Ag3In3AuSb (Pmm2) was studied in PBE (remark: doubtful: the k-mesh, or the interpolation on it, may be too coarse), where its density of electronic states g(E) within roughly 0.2 eV on either side of the Fermi level equals 0.319 states/eV per atom.
Within PBEsol, Ru3PtPdNi (Pmm2) (+2% biaxial strain parallel to (001)) is found to have a density of electronic states g(E) within roughly 0.2 eV on either side of the Fermi level of 1.588 states/eV per atom.
MgPbF6 (P4/mmm) was studied in PBEsol, where its density of electronic states g(E) within roughly 0.2 eV on either side of the Fermi level equals 0.330 states/eV per atom.
CrWN2 (P-6m2) was studied in PBEsol, where its density of electronic states g(E) within roughly 0.2 eV on either side of the Fermi level equals 0.774 states/eV per atom, its average electron speed at the Fermi level equals 3.378 10⁵ m/s, its DOS spin polarization near EF equals 16.91 % and its maximum local spin moment equals 0.425 μB.
In3Sb (Pmm2) was studied in PBE, where its density of electronic states g(E) within roughly 0.2 eV on either side of the Fermi level equals 0.445 states/eV per atom and its average electron speed at the Fermi level equals 7.220 10⁵ m/s.
FeCo2Pd (P2/m) was studied in optB86b-vdW, where its density of electronic states g(E) within roughly 0.2 eV on either side of the Fermi level equals 0.909 states/eV per atom, its average electron speed at the Fermi level equals 2.981 10⁵ m/s, its DOS spin polarization near EF equals -68.75 % and its maximum local spin moment equals 2.717 μB.
Fe2P-type Pt2Ge (P-62m) (+0.75% strain applied along the [1-100] axis) was studied in PBEsol, where its density of electronic states g(E) within roughly 0.2 eV on either side of the Fermi level equals 0.221 states/eV per atom.
Within PBE, a 2D slab of WTiTe4 is found to have a density of electronic states g(E) within roughly 0.2 eV on either side of the Fermi level of 0.708 states/eV per atom.
Si2CGe (P3m1) was studied in PBE, where its density of electronic states g(E) within roughly 0.2 eV on either side of the Fermi level equals 0.241 states/eV per atom.
Within optB88-vdW, Mo2CoNiSi2 (R-3m) (+1.5% strain applied along the [11-20] axis) is found to have a density of electronic states g(E) within roughly 0.2 eV on either side of the Fermi level of 0.637 states/eV per atom.
RuNiGe2 (Pmc21) was studied in PBEsol, where its density of electronic states g(E) within roughly 0.2 eV on either side of the Fermi level equals 0.298 states/eV per atom.
RuNi2Ge (Fm-3m) (lattice fixed to that of RuNi2Sn) was studied in RPBE, where its density of electronic states g(E) within roughly 0.2 eV on either side of the Fermi level equals 1.401 states/eV per atom, its average electron speed at the Fermi level equals 2.305 10⁵ m/s, its DOS spin polarization near EF equals -44.92 % and its maximum local spin moment equals 1.202 μB.
Experimentally, CrSb (P63/mmc) has an ordered moment of 2.7 μB (for Cr, 298 K, neutron diffraction). NiAs-type CrSb (P63/mmc) was studied in PBE, where its density of electronic states g(E) within roughly 0.2 eV on either side of the Fermi level equals 0.505 states/eV per atom, its average electron speed at the Fermi level equals 4.975 10⁵ m/s, its DOS spin polarization near EF equals 32.96 % and its maximum local spin moment equals 3.323 μB.
Within optB88-vdW, TaTi3Si3Ge (Pm) (strained +2.4% in shear between [100] and [010]) is found to have a density of electronic states g(E) within roughly 0.2 eV on either side of the Fermi level of 0.612 states/eV per atom, an elastic strain energy of 1.576 meV atom⁻¹ and a τ of 1.050 GPa.
RuNiGeSi (Pm) was studied in PBE, where its density of electronic states g(E) within roughly 0.2 eV on either side of the Fermi level equals 0.404 states/eV per atom.
Within r²SCAN, Sr2TiMnO6 (P4/mmm) (remark: not the ground state; doubtful) is found to have a density of electronic states g(E) within roughly 0.2 eV on either side of the Fermi level of 0.044 states/eV per atom and a DOS spin polarization near EF of -35.39 %.
Pb2CGe (P-4m2) was studied in PBE, where its density of electronic states g(E) within roughly 0.2 eV on either side of the Fermi level equals 0.311 states/eV per atom, its Voigt–Reuss–Hill shear modulus equals 14.39 GPa, its VRH Young's modulus equals 39.26 GPa, its elastic constant C11 equals 60.47 GPa, its elastic constant C12 equals 50.74 GPa and its elastic constant C13 equals 38.70 GPa.
FeCoPtNi (Pmmm) (+1% biaxial strain parallel to (001)) was studied in PBEsol, where its density of electronic states g(E) within roughly 0.2 eV on either side of the Fermi level equals 0.740 states/eV per atom, its DOS spin polarization near EF equals -46.43 %, its maximum local spin moment equals 2.842 μB, its elastic strain energy equals 2.356 meV atom⁻¹ and its avg. in-plane stress (+ = tension) equals 3.366 GPa.
Within PBE, NiCuSe2S2 (P2/m) is found to have a density of electronic states g(E) within roughly 0.2 eV on either side of the Fermi level of 0.593 states/eV per atom.
Within PBEsol, MoNbN2 (P4/mmm) is found to have a density of electronic states g(E) within roughly 0.2 eV on either side of the Fermi level of 0.598 states/eV per atom, an average electron speed at the Fermi level of 5.780 10⁵ m/s, a Voigt–Reuss–Hill shear modulus of 99.09 GPa, a VRH Young's modulus of 271.5 GPa, an elastic constant C11 of 500.6 GPa and an elastic constant C12 of 382.9 GPa.
SnGe (I-4m2) (-1% biaxial strain parallel to (110)) was studied in LDA (VWN), where its density of electronic states g(E) within roughly 0.2 eV on either side of the Fermi level equals 0.457 states/eV per atom and its average electron speed at the Fermi level equals 12.23 10⁵ m/s.
ZrVS4 (P-3m1) ((0001) biaxial strain, ε∥ = +1%, ε⊥ = 0) was studied in PBE+D3(BJ) (remark: doubtful), where its density of electronic states g(E) within roughly 0.2 eV on either side of the Fermi level equals 0.312 states/eV per atom and its DOS spin polarization near EF equals 84.03 %.
Within r2SCAN+rVV10, Ni2CoPtAl4 (P4/mmm) (on the lattice of Ru2CoPtAl4) is found to have a density of electronic states g(E) within roughly 0.2 eV on either side of the Fermi level of 0.447 states/eV per atom, a DOS spin polarization near EF of -12.79 % and a maximum local spin moment of 0.862 μB.
Within LAK, Zr2CSi (Pmmn) (under 3 GPa pressure) is found to have a density of electronic states g(E) within roughly 0.2 eV on either side of the Fermi level of 0.206 states/eV per atom.